According to dielectric-dependent range-separated hybrid r2SCAN, Mn_W defect in a free-standing 2H-WS2 monolayer has a stable charge state at midgap Fermi level of 0.00 e, a largest stable q (signed) of 1 e and a stable charge state, min. of -1 e.
According to PBEsol on r2SCAN+rVV10 geometries, anatase TiO2 (100) (bulk I41/amd, free-standing slab, 8 cation layers) (2×1 slab model with a 72 Å² cross section, 4 H2O added to each of its two faces) (remark: not checked against measurements; these methods wrongly put other TiO2 phases below rutile) has a formation energy from bulk rutile (P42/mnm) and free H2O molecules at 0 K of -102.4 meV per cation and an E_rel of the parent bulk (ref. bulk rutile, P42/mnm) of -63.4 meV per cation.
At the LAK ΔSCF on r2SCAN geometries level, an O atom (of a hydroxyl; neighbours In at 2.13 Å (which has 6 O), In at 2.19 Å (5 O), In at 2.30 Å (6 O); H at 1.000 Å; 1.0 Å from the defect) at interstitial H (charge +1; as a hydroxyl; nearest metals Ga at 2.5 Å, In at 2.6 Å, In at 2.6 Å, In at 2.9 Å and In at 2.9 Å) in In-Ga-O in the amorphous phase (In:Ga at. ratio 1:2) (remark: a learned potential made the glass; includes a lasting rearrangement of the glass; without the cell's charged background, about 0.2 eV higher per unit of positive charge) shows an O 1s chemical shift in binding energy, referenced to the average of all O sites in the defect-free film of 1.22 eV.
According to LC-ωPBE-D3(BJ)/SMD//B3LYP-D4, the rupture of the silicon–chlorine bond in Si(OSiH3)3-Cl (a molecular model of SiO2 with residual chlorine) by the HF2⁻ ion in aqueous medium (3 additional explicit H₂O, etchant at 1 mol L⁻¹, associative reaction path) (remark: this method missed its lab check) has a Gibbs free energy barrier at 25 °C (largest rise from the reactants or any preceding minimum) of 49.7 kJ/mol and a log10 of the per-bond transition state theory rate in s⁻¹ at 25 °C in 1 M etchant of 4.1.
At the HSE06 on r2SCAN geometries level, the intrinsic stacking fault on (111) in Ge (space group Fd-3m) (under 2% tensile biaxial strain in the plane, repeated every 46 Å) (remark: not checked against measurements; the cell has little or no gap) shows a computed band gap of the unfaulted crystal of 0.237 eV.
According to DD-PBE0 on HSE06 geometries, the C-Cu pair (C_Si–Cu_i) in α-quartz SiO2 (charge +2, spin 1/2, about C1 symmetry, nucleus: Si with 4 O at 1.59 to 1.68 Å and 1 Cu at 2.61 Å, 2.61 Å from the atom with the most spin) has a Voronoi spin population of the atom of 0.000 electrons.
At the PBEsol (partly with r2SCAN force constants) + T-matrix and Boltzmann transport level, a Sb dopant on a P site in GaP (N_defect = 1E+20 cm-3, zero defect charge) (remark: the same calculation in r2SCAN missed its lab check) shows a lattice thermal conductivity κ_L at 200 K of 56.0 W/m·K, a lattice thermal conductivity κ_L at 400 K of 30.3 W/m·K and a lattice thermal conductivity κ_L at 600 K of 21.1 W/m·K.
At the RPBE//rev-vdW-DF2 level, the reaction N2* → 2 N* on Si-terminated ZrSi2(021) (axes c < a < b) (remark: not checked against measurements) shows a reaction energy relative to isolated adsorbed species, without coadsorbate interactions of -1.50 eV.
According to scalar-relativistic Hartree-Fock, an isolated pair of neutral Ti and Ag atoms (lowest electronic state found, head-on collision, by centre-of-mass energy) (remark: not checked against measurements) has a minimum interatomic separation R_min in a collision at 1000 eV of 0.600 Å and a minimum interatomic separation R_min in a collision at 3000 eV of 0.413 Å.
According to PBEsol + transition-state theory with r2SCAN vibrations, CaSi2 (space group No. 166) (ideal stoichiometry) (remark: the same calculation in r2SCAN missed its lab check on diffusion in compounds; a lower path may exist) has an Arrhenius activation energy of the c-axis mass-transport diffusion coefficient of Si (not the tracer coefficient) at 300 °C of 5.38 eV, a log10 D_Si (cm²/s) at 100 °C, ∥ c, net transport, not tracer of -69.6, a log10 D_Si (cm²/s) at 300 °C, ∥ c, net transport, not tracer of -44.2 and a log10 D_Si (cm²/s) at 400 °C, ∥ c, net transport, not tracer of -37.2.
At the r2SCAN (VASP) level, substitutional S solute on the P site at a coherent (111) twin boundary in BP (space group No. 216) (rotational twin, charge state +1) (remark: not checked against measurements; uncertain by about 0.005 eV from the potential step across the fault) shows a dopant segregation energy at the site closest to the fault plane, taken from the side of the polar fault with the lower dopant energy, negative values meaning segregation is favored of 0.050 eV and a minimum segregation energy over sites near the planar fault, for the side of the polar fault on which the defect has the lower energy, negative if bound to the fault of -0.003 eV.
According to hybrid DFT (HSE06), Mg and Si co-doped wurtzite GaN (12.5% and 12.5% of cation sites, respectively) (fully relaxed, single Ga36Mg6Si6N48 SQS) (remark: the same calculation in r2SCAN+rVV10 missed its lab check) has an ε∞ (E ⊥ c) of 4.87 and an ion-clamped dielectric constant parallel to c of 5.02.
According to ωB97M-V//ωB97X-D3(BJ), gaseous ZrF4(NMe3) (name: tetrafluoro(trimethylamine)zirconium) (remark: not checked against measurements) has a vertical ionization energy of 10.70 eV and an adiabatic IP (cation fragments into a weakly bound complex) of 8.65 eV.
At the RPBE//r2SCAN+rVV10 level, the removal of one surface atom as Al(g) on bare Al(111) following oxygen adsorption, 29.0 × 10¹⁴ cm⁻² O added (simulation cell with a 0.83 nm² cross-section parallel to the surface) (remark: not checked against measurements; a rebuilt layer, which a real surface needn't reach; an upper bound) shows an energy required for removal at the least strongly held site found, any ligands being taken from the surface of 3.17 eV.
At the a collision-limit estimate on PBE0-D3(BJ) level, the gas-phase reaction Ga(mmp)3 → Ga(mmp)2 + mmp (mmp: 1-methoxy-2-methyl-2-propoxo) (remark: not checked against measurements) shows a log10 of the upper-bound first-order rate constant (s⁻¹) in the high-pressure limit at 200 °C of -20.2, a log10 of the upper-bound first-order rate constant (s⁻¹) in the high-pressure limit at 300 °C of -12.8 and a log10 of the upper-bound first-order rate constant (s⁻¹) in the high-pressure limit at 400 °C of -7.7.
According to DFT (r2SCAN), a Zn atom (bonded to 4 O; 2.58 Å from the defect) at interstitial H (charge -1; as a hydroxyl; nearest metals Ga at 2.2 Å, Zn at 2.2 Å, Ga at 2.5 Å, Zn at 2.6 Å and In at 3.1 Å) in amorphous In-Ga-Zn-O (In:Ga:Zn = 4:2:3) (remark: such values missed their lab check; a learned potential made the glass; metals trap two of the electrons, and in HSE06 such forms are almost never as stable as charge +1; includes a lasting rearrangement of the glass) has a C_Q (e²qQ/h) of ⁶⁷Zn of 46.6 MHz and a η_Q of 0.05.
According to ωB97M-V//ωB97X-D3(BJ), gaseous tBu (name: tert-butyl radical) (remark: the ion is at best metastable) has a contribution of carbon 2p atomic orbitals to the molecular orbital holding the excess electron in the relaxed anion of 62 %, a contribution of hydrogen 1s atomic orbitals to the molecular orbital holding the excess electron in the relaxed anion of 22 %, a contribution of carbon 2s atomic orbitals to the molecular orbital holding the excess electron in the relaxed anion of 8 %, a fraction of the relaxed anion's excess-electron orbital outside the occupied free-atom shells of 8 % and an rms radius of the added electron's orbital at the anion equilibrium geometry of 1.9 Å.
At the r2SCAN with semicore states level, an O atom (bonded to 4 Zn at 1.92 to 2.05 Å) in Ga-Zn-O in the amorphous phase (Ga:Zn at. ratio 1:2) (non-defective cell, melt-quench realization 1) (remark: such values missed their lab check; a learned potential made the glass; the sign means little, as η is near 1) shows an oxygen-17 quadrupolar coupling C_Q of 2.00 MHz.
According to PBE0-D3(BJ)/SMD//B3LYP-D4, Si-H bond cleavage in SiH(GeH3)F-H (a cluster model of SiGe) by F⁻ in aqueous solution (3 additional explicit H₂O, etchant at 1 mol L⁻¹, associative reaction path) (remark: this method missed its lab check) has a Gibbs free energy barrier at 25 °C (largest rise from the reactants or any preceding minimum) of 88.7 kJ/mol and a log10 of the per-bond transition state theory rate in s⁻¹ at 25 °C in 1 M etchant of -2.7.
According to rev-vdW-DF2, the reaction CCCCC* → CCC* + C2* on Co/Si-terminated CoSi(100) (remark: this method missed its lab check) has an E_TS − E_IS, with the adsorbed reactant as initial state of 1.01 eV.
At the DFT (PBEsol) level, rock salt AlN with Er on 4.17% of the cation sites (stress-free, one quasi-random Al46Er2N48 cell) (remark: not checked against measurements) shows an a of 4.092 Å.
According to HSE06 (partly with r2SCAN force constants) + T-matrix and Boltzmann transport, Ta in an interstitial position in zinc-blende SiC (defect charge +3, concentration 1e20 cm⁻³, carrier-phonon scattering not included) (remark: the same calculation in r2SCAN missed its lab check on dopants that give free carriers; the defect's scattering is probably a little low; may not be converged in the phonon mesh; from a small supercell, whose images affect the defect strongly; rough, as a distortion around the defect is nearly unstable) has a lattice thermal conductivity κ_L at 200 K of 132 W/m·K, a lattice thermal conductivity κ_L at 400 K of 100 W/m·K and a lattice thermal conductivity κ_L at 600 K of 81.6 W/m·K.
According to B3LYP-D4/C-PCM with no outer waters, aqueous [TeO(HO2)3(OH)2]⁻ (octahedral, singlet, ligand bound by 3 O, protonated at O ×3; ligand, in any protonation state: peroxide) has a bond distance d(O–H) for the H with the most positive atomic charge of 0.977 Å, a zero-point vibrational energy of 211.1 kJ/mol and a ligancy of Te of 6.
According to RPBE//rev-vdW-DF2, a (101)-oriented surface of HfSi (space group No. 62) (outer planes as cut: Hf/HfSi/Si/Si at depths of 0.0/1.1/1.5/2.3 Å, axes: 6.9 × 3.8 × 5.2 Å) (remark: not checked against measurements) has a surface energy per unit area of 2.22 J/m^2.